Simulation summary

1. Bi2S2ICl [Pm]: rVV10 V/N 31.5 Å^3/atom
2. Al6PAs3Sb2 [No. 156]: HISS calculated lowest direct bandgap 1.503 eV
3. Sn3Te2I2 [No. 12]: r2SCAN+rVV10 ⟨d⟩ from the Te site to its 5 NNs 3.115 Å
4. CdSc3O [No. 221]: r2SCAN+rVV10 heat of formation -1.58 eV/atom
5. Li2MgBrCl3 [No. 38]: DFT-PBEsol heat of formation -1.84 eV/atom
6. Lu2OSeF2 [No. 166], +1% biaxial strain parallel to (11-20): HSE12+SOC calculated lowest direct bandgap 3.863 eV
7. ordered Rb1.25Na0.75S [No. 6]: DFT (r2SCAN) CBM effective mass 0.36 m0
8. KRhTe2 [R-3m]: DFT-PBEsol heat of formation -0.61 eV/atom